Computed values

Q: What does r²SCAN give for Co on the Ni site at the (101) twin boundary in MnP-type NiSi (segregant areal density 0.99 nm^-2) (remark: not checked against measurements; a lower structure may exist; the solute's site lies off the boundary plane)?
A: The most-stable-site segregation energy, bulk NiSi same-site reference, negative when bound is 0.08 eV.